First-principles data

## Al1 Cu1 in C2/m, monoclinic, randomly distributed F_Cu substitutional defects, 6.0 per 100 lattice sites, or 12% of the Cu sites
PBEsol results
remark: many defects may have changed form on relaxing
d_min(F–F): 2.30 Å
minimum interatomic distance r_min for F-Cu pairs: 2.48 Å
minimum interatomic distance r_min for F-Al pairs: 1.78 Å
d_min(Cu–Cu): 2.42 Å
minimum interatomic distance r_min for Cu-Al pairs: 2.34 Å
d_min(Al–Al): 2.63 Å